At the r2SCAN level, an O atom (bonded to 1 In and 2 Ga at 1.85 to 2.15 Å) in amorphous indium gallium zinc oxide with an atomic ratio of In:Ga:Zn = 1:3:2 (quenched sample no. 3, free of defects) (remark: such values missed their lab check; a learned potential made the glass) shows a nuclear quadrupole coupling constant C_Q of ¹⁷O of 4.45 MHz and a quadrupole asymmetry parameter η of 0.69.
At the ωB97M-V/SMD//B3LYP-D4 level, HCl-induced Si–Si bond scission in the silicon model cluster Si(SiH3)2(OH)–SiH3 in the aqueous phase (extra explicit H2O: 3, etchant: 1 mol/L, preassociated, pathway: direct, no adduct) (remark: this method missed its lab check; the change with temperature is unreliable) shows an overall free-energy barrier ΔG‡ (80 °C, largest climb from the reactants or any earlier minimum) of 129.5 kJ/mol and a log₁₀(k_TST/s⁻¹) per bond (80 °C, [preassociated etchant] = 1 M) of -6.3.
At the B3LYP-D4/C-PCM with 12 explicit outer waters level, aqueous [Cd(C5H7O2)(H2O)4]⁺ (octahedral, singlet, ligand bound by 2 carbonyl O; ligand, in any protonation state: acetylacetonate) shows a mean bond length from Cd to the ligand's carbonyl O of 2.284 Å, an average Cd–O distance to the coordinated water molecules of 2.351 angstrom, a number of H-bonds donated by the solute to the outer waters of 7 and a number of H-bonds accepted by the solute from the outer waters of 4.
At the PBEsol level, wurtzite Al0.67Sc0.33N with Ga on 16.7% of the cation sites ((0001) film at +1% biaxial strain, one quasi-random Al24Sc16Ga8N48 cell, single domain) (remark: not checked against measurements) shows an e33 piezoelectric coefficient of 2.84 C m⁻², an e31 piezoelectric coefficient of -0.71 C m⁻², an e15 piezoelectric coefficient of -0.20 C m⁻² and an e31,f of -2.79 C m⁻².